Within DD-r2SCAN, substitutional Ni on the Hf site in monoclinic HfO2 (ground-state configuration in each charge state) (remark: the spin is unsure; the supercell may bias an open shell's anisotropy; not checked against measurements) is found to have a ∂E^f/∂ε_biax, (001) plane, tensile ε > 0, q = -1, EF = VBM of 75 meV/% and a rate of change of formation energy with axial tensile strain, stress applied along [100] only, charge -1, electron chemical potential at the valence band maximum of -34 meV/%.
Substitutional Bi on the Ga site in β-Ga2O3 in #12 (ground-state configuration in each charge state) was studied in DD-r2SCAN (remark: the supercell may bias an open shell's anisotropy; not checked against measurements), where its ∂E^f/∂ε_biax, (001) plane, tensile ε > 0, q = +1, EF = VBM equals -232 meV/% and its rate of change of formation energy with axial tensile strain, stress applied along [100] only, charge +1, electron chemical potential at the valence band maximum equals -41 meV/%.
Substitutional Be on the Al site in sapphire (Al2O3) (ground-state configuration in each charge state) was studied in DFT-r2SCAN (remark: the supercell may bias an open shell's anisotropy; not checked against measurements), where its ∂E^f/∂ε_biax, (001) plane, tensile ε > 0, q = +1, EF = VBM equals 127 meV/%, its strain derivative of the defect formation energy for uniaxial stress along [100] (tensile strain positive), charge state +1, EF at the VBM, minimum over defect orientations equals 39 meV/% and its max. dE_f/dε over orientations (uniaxial stress ∥ [100], tensile ε > 0, q = +1, EF = E_VBM) equals 51 meV/%.
Substitutional As on the Si site neighboring an O self-interstitial in low quartz (SiO2) (ground-state configuration in each charge state) was studied in DFT-HSE06 (remark: the supercell may bias an open shell's anisotropy; not checked against measurements), where its rate of change of formation energy with (001) in-plane biaxial tensile strain at charge 0 equals -37 meV/%, its dE_f/dε for uniaxial stress ∥ [100] (ε > 0 in tension, q = 0, min. over orientations) equals -25 meV/% and its strain derivative of the defect formation energy for uniaxial stress along [100] (tensile strain positive), charge state 0, maximum over defect orientations equals -7 meV/%.
Fe on Ga's site in InGaZnO4 in P2/m (with its cations ordered, in its lowest form at each charge) was studied in DFT-r2SCAN (remark: the supercell may bias an open shell's anisotropy; not checked against measurements), where its rate of change of formation energy with (001) in-plane biaxial tensile strain at charge 0 equals -8 meV/% and its strain derivative of the defect formation energy under uniaxial tension along [100], charge state 0 equals 3 meV/%.